First-principles data

Compound  Symmetry  Functional  Result
MnIrZn2  Fm-3m  r²SCAN  plasma frequency 4.74 eV; rms Fermi velocity ⟨v_F²⟩^(1/2) 6.84 ×10⁵ m/s; λ × ρ_0 15.4 ×10⁻¹⁶ Ω m²
Zn3AuNi2Zr3  P-62m  r²SCAN  plasma frequency 3.50 eV; rms Fermi velocity ⟨v_F²⟩^(1/2) 3.72 ×10⁵ m/s; λ × ρ_0 15.8 ×10⁻¹⁶ Ω m²; ħω_p,min 2.44 eV; largest principal plasma frequency 4.98 eV; electrical resistivity times electron mean free path (ρ·λ) for transport along the best axis 8.38 ×10⁻¹⁶ Ω m²
SnAlPd5  P4/mmm  r²SCAN  plasma frequency 5.50 eV; rms Fermi velocity ⟨v_F²⟩^(1/2) 8.00 ×10⁵ m/s; λ × ρ_0 13.8 ×10⁻¹⁶ Ω m²; ħω_p,min 5.43 eV; largest principal plasma frequency 5.65 eV; electrical resistivity times electron mean free path (ρ·λ) for transport along the best axis 12.2 ×10⁻¹⁶ Ω m²
Zn4Mg9Ca11  Cmmm  r²SCAN  plasma frequency 3.75 eV; rms Fermi velocity ⟨v_F²⟩^(1/2) 4.33 ×10⁵ m/s; λ × ρ_0 17.4 ×10⁻¹⁶ Ω m²; ħω_p,min 3.30 eV; largest principal plasma frequency 4.17 eV; electrical resistivity times electron mean free path (ρ·λ) for transport along the best axis 13.6 ×10⁻¹⁶ Ω m²
Ga2PtSrGe  Imm2  r²SCAN  plasma frequency 4.94 eV; rms Fermi velocity ⟨v_F²⟩^(1/2) 7.64 ×10⁵ m/s; λ × ρ_0 16.0 ×10⁻¹⁶ Ω m²; ħω_p,min 4.23 eV; largest principal plasma frequency 5.38 eV; electrical resistivity times electron mean free path (ρ·λ) for transport along the best axis 14.1 ×10⁻¹⁶ Ω m²
W3UO11  Pmma  r2SCAN+U  plasma frequency 2.70 eV; rms Fermi velocity ⟨v_F²⟩^(1/2) 7.20 ×10⁵ m/s; λ × ρ_0 48.7 ×10⁻¹⁶ Ω m²; ħω_p,min 0.08 eV; largest principal plasma frequency 3.49 eV; electrical resistivity times electron mean free path (ρ·λ) for transport along the best axis 31.2 ×10⁻¹⁶ Ω m²
Pt6FeLi  Fm-3m  r²SCAN  plasma frequency 5.85 eV; rms Fermi velocity ⟨v_F²⟩^(1/2) 5.35 ×10⁵ m/s; λ × ρ_0 8.31 ×10⁻¹⁶ Ω m²; spin polarisation of the current 8 %
NpULiSe4  Imma  r2SCAN+rVV10  plasma frequency 0.65 eV; rms Fermi velocity ⟨v_F²⟩^(1/2) 1.64 ×10⁵ m/s; λ × ρ_0 223 ×10⁻¹⁶ Ω m²; ħω_p,min 0.61 eV; largest principal plasma frequency 0.68 eV; electrical resistivity times electron mean free path (ρ·λ) for transport along the best axis 183 ×10⁻¹⁶ Ω m²
ZnAuY  P-62m  r²SCAN  plasma frequency 4.26 eV; rms Fermi velocity ⟨v_F²⟩^(1/2) 4.96 ×10⁵ m/s; λ × ρ_0 15.6 ×10⁻¹⁶ Ω m²; ħω_p,min 3.70 eV; largest principal plasma frequency 5.21 eV; electrical resistivity times electron mean free path (ρ·λ) for transport along the best axis 9.17 ×10⁻¹⁶ Ω m²
InGaSn5  P4/mmm  r²SCAN  plasma frequency 7.43 eV; rms Fermi velocity ⟨v_F²⟩^(1/2) 11.0 ×10⁵ m/s; λ × ρ_0 10.5 ×10⁻¹⁶ Ω m²; ħω_p,min 7.23 eV; largest principal plasma frequency 7.81 eV; electrical resistivity times electron mean free path (ρ·λ) for transport along the best axis 9.47 ×10⁻¹⁶ Ω m²
GaNiFe  P3m1  r²SCAN  plasma frequency 5.87 eV; rms Fermi velocity ⟨v_F²⟩^(1/2) 5.43 ×10⁵ m/s; λ × ρ_0 11.1 ×10⁻¹⁶ Ω m²; ħω_p,min 5.87 eV; largest principal plasma frequency 5.88 eV; electrical resistivity times electron mean free path (ρ·λ) for transport along the best axis 10.1 ×10⁻¹⁶ Ω m²
Al3Ga2Ba4  C2/m  r²SCAN  plasma frequency 2.23 eV; rms Fermi velocity ⟨v_F²⟩^(1/2) 2.87 ×10⁵ m/s; λ × ρ_0 30.7 ×10⁻¹⁶ Ω m²; ħω_p,min 1.88 eV; largest principal plasma frequency 2.57 eV; electrical resistivity times electron mean free path (ρ·λ) for transport along the best axis 23.7 ×10⁻¹⁶ Ω m²